Simulation summary

Formula; Theory; Remark; Result
Pt(111) on ZrSiO4(101) (zircon structure); r²SCAN+rVV10; this method failed a lab check: a work of adhesion's change between two substrates; "interfacial work of separation 1.14 J/m^2; W_adh (upper limit 2 × metal surface energy) 1.14 J/m^2; Young's contact angle 117 degrees"
BaSrTi2O6(110) (I4mm) [perovskite (100)] deposited on NaN3(01-12) (R-3m); r²SCAN+rVV10; -; "interfacial work of separation 0.78 J/m^2; d_min (film–substrate) 2.31 Å; interface dipole 1.30 eV"